1. Fe4PtNi (Pmmm, no. 47), (110) facet, 8.3 Å slab: DFT-HSE06 (remark: doubtful: it includes the strain energy of another functional's geometry) E_surf 1.82 J m-2